We ran PBEsol+SOC on MnCo3Al2 (P-3m1) (+3% uniaxial strain along [0001]) and found that its electronic density of states near the Fermi level (within about 0.4 eV) is 0.638 states/eV per atom, its largest single-site spin moment (m$_{max}$) is 2.713 μ_B and its maximum absolute local orbital moment is 0.016 μ_B.